Calculations on an ordered monolayer of the phosphonic acid C18H39O3P (R-PO(OH)2 → RPO3H* + ½ H2, R = octadecyl) on bare Pd(111) (5.09 molecules per nm², 1 per cell) with BEEF-vdW on rev-vdW-DF2 geometries (remark: not checked against measurements; r2SCAN+rVV10's magnetism here may be an artefact) yield a reaction energy per molecule (from the uncoated surface and the gas, negative if favourable) of -1.06 eV and a work function of the uncoated surface of 5.48 eV.
Calculations on an ordered monolayer of the phosphonic acid C12H27O3P (R-PO(OH)2 → RPO3H* + H*, R = dodecyl, H* on a surface anion) on bare tetragonal SrTiO3(001), SrO-ended (3.3 molecules/nm², 1 per cell) with rev-vdW-DF2 (remark: not checked against measurements; protons moved, so the layer isn't quite the equation's product; includes a rearrangement of the surface) yield a reaction energy per molecule (from the uncoated surface and the gas, negative if favourable) of -4.02 eV and a reaction energy per area (from the uncoated surface and the gas, negative if favourable) of -13.3 eV/nm².
With rev-vdW-DF2, we obtain for an ordered monolayer of the silanetriol C4H12O3Si (O-H* + R-Si(OH)3 → O-Si(OH)2R* + H2O, R = butyl) on hexagonal 4H-SiC(0001) with one OH per top-layer Si (4.88 molecules/nm², 2 per cell) (remark: not checked against measurements; on the hexagonally stacked one of this polytype's two terraces; the silanes aren't cross-linked) a reaction energy per molecule (from the uncoated surface and the gas, negative if favourable) of -0.11 eV and a reaction energy per area (from the uncoated surface and the gas, negative if favourable) of -0.5 eV/nm².
With BEEF-vdW on rev-vdW-DF2 geometries, we obtain for an ordered monolayer of the amine C10H6F17N (R-NH2 → RNH2*, R = 1H,1H,2H,2H-perfluorodecyl) on bare Ta(110) (3.72 molecules per nm², 2 per cell) (remark: not checked against measurements) a reaction energy per molecule (from the uncoated surface and the gas, negative if favourable) of -1.64 eV and a work function of the uncoated surface of 5.01 eV.
Calculations on an ordered monolayer of the phosphonic acid C8H19O3P (R-PO(OH)2 → RPO3H* + H*, R = octyl, H* on a surface anion) on bare MgO(100) surface (4.55 molecules/nm², 2 per cell) with r2SCAN+rVV10 on rev-vdW-DF2 geometries (remark: not checked against measurements; protons moved, so the layer isn't quite the equation's product; the molecules pull a cation off the surface, and may etch it) yield a reaction energy per molecule (from the uncoated surface and the gas, negative if favourable) of -3.46 eV.
Calculations on an ordered monolayer of the thiol C11H25NS (R-SH → RS* + ½ H2, R = 11-aminoundecyl) on bare TiN(100) surface (4.48 molecules/nm², 2 per cell) with rev-vdW-DF2 (remark: not checked against measurements) yield a reaction energy per molecule (from the uncoated surface and the gas, negative if favourable) of -2.14 eV, a reaction energy per area (from the uncoated surface and the gas, negative if favourable) of -9.6 eV/nm² and a work function of the uncoated surface of 3.19 eV.
With rev-vdW-DF2, we obtain for an ordered monolayer of the aminosilane C16H37NSi (O-H* + R-SiMe2(NMe2) → O-SiMe2R* + HNMe2, R = dodecyl) on hydroxylated wurtzite ZnO(0001), with 5.6 bridging OH per nm² (2.77 molecules per nm², 1 per cell) (remark: not checked against measurements; the polar slab has an unscreened field) a reaction energy per molecule (from the uncoated surface and the gas, negative if favourable) of -1.66 eV and a reaction energy per area (from the uncoated surface and the gas, negative if favourable) of -4.6 eV/nm².
Calculations on an ordered monolayer of the phosphonic acid C11H25O3P (R-PO(OH)2 → RPO3H* + H*, R = undecyl, H* on a surface anion) on clean rutile TiO2(110) slab (3.49 molecules/nm², 2 per cell) with rev-vdW-DF2 (remark: not checked against measurements; sensitive to the slab's thickness; protons moved, so the layer isn't quite the equation's product) yield a reaction energy per molecule (from the uncoated surface and the gas, negative if favourable) of -3.17 eV and a reaction energy per area (from the uncoated surface and the gas, negative if favourable) of -11.1 eV/nm².
Calculations on an ordered monolayer of C6H6O (R-OH → RO* + ½ H2, R = phenyl) on bare (111)-oriented nickel surface (4.81 molecules/nm², 2 per cell) with r2SCAN+rVV10 on rev-vdW-DF2 geometries (remark: not checked against measurements) yield a reaction energy per molecule (from the uncoated surface and the gas, negative if favourable) of -1.16 eV and a work function of the uncoated surface of 5.02 eV.
Calculations on an ordered monolayer of the alkyne C8H6 (R-C≡CH → RCC* + ½ H2, R = phenyl) on bare Ir(111) (4.49 molecules per nm², 2 per cell) with r2SCAN+rVV10 on rev-vdW-DF2 geometries (remark: not checked against measurements; a thicker slab probably binds a little more strongly) yield a reaction energy per molecule (from the uncoated surface and the gas, negative if favourable) of -2.26 eV.
With rev-vdW-DF2, we obtain for an ordered monolayer of the carboxylic acid C9H18O2 (R-COOH → RCOO* + ½ H2, R = octyl) on bare RuAl(110) (3.99 molecules per nm², 1 per cell) (remark: not checked against measurements; r2SCAN+rVV10's magnetism here may be an artefact) a reaction energy per molecule (from the uncoated surface and the gas, negative if favourable) of -1.95 eV, a reaction energy per area (from the uncoated surface and the gas, negative if favourable) of -7.8 eV/nm² and a work function of the uncoated surface of 4.95 eV.
With rev-vdW-DF2, we obtain for an ordered monolayer of the amine C10H6F17N (R-NH2 → RNH2*, R = 1H,1H,2H,2H-perfluorodecyl) on Ta-terminated (0001) face of θ-TaN (2.69 molecules/nm², 1 per cell) (remark: not checked against measurements; the uncoated surface has a lower, rebuilt form) a reaction energy per molecule (from the uncoated surface and the gas, negative if favourable) of -1.85 eV and a reaction energy per area (from the uncoated surface and the gas, negative if favourable) of -5.0 eV/nm².